Compound	System	Functional	Remark	Result
α-cristobalite SiO2(101) with 4.9 single Si-OH groups per nm²	reaction O-Cu(acac)* + H2 → O-CuH* + Hacac (co-reactant's ligand exchange; following O-H* + Cu(acac)2 → O-Cu(acac)* + Hacac; the grafted Cu is bonded to one O of the surface), 1.63 nm² cell	r2SCAN+rVV10	not checked against measurements	adsorption energy prior to reaction, negative for binding -0.09 eV; overall reaction energy, from separated reactants to separated products 1.58 eV; pre-desorption reaction energy, from separated reactants to adsorbed products 0.50 eV; E_des of the gaseous product 1.08 eV
Si(100)-(2×1), with one H on each dimer atom	reaction Si-H* + AlCl3 → Si-Cl* + AlHCl2 (ligand's swap with surface hydrogen), 1.18 nm² cell	HSE06-D3(BJ)//r2SCAN+rVV10 with a ωB97M-V cluster correction	not checked against measurements	adsorption energy prior to reaction (negative values indicate binding) -0.83 eV; energy of the separated products relative to the separated reactants 0.51 eV; pre-desorption reaction energy E_rxn (vs. separated reactants) -0.45 eV; desorption energy E_des of the gaseous product 0.96 eV